Calculated properties

According to r2SCAN meta-GGA, antifluorite beryllium carbide(110) (Be2C termination above Be2C, from the bulk band edges) has an electron affinity (EA) of 3.18 eV.
At the r2SCAN+rVV10 level, the (101) facet of bismuth disulfide (BiS2) (P2_1) (S termination above Bi, from the bulk band edges) shows an electron affinity (EA) of 4.24 eV.
At the HSE06 hybrid DFT level, the (101) surface of C28H28Br2Cd2N4O10 (P-1) (ending in half a plane of H over H, O, H, half a plane of H and 2 H, from the bulk band edges) shows an electron affinity (EA) of 2.35 eV.
According to r2SCAN+U+rVV10, C4H6MnO6(010) (P2_12_12_1) (H termination above HO, O, H (out of C2H), a half-occupied layer of H, 2 C (out of C2H) and O, from the bulk band edges) has an electron affinity (EA) of 2.27 eV.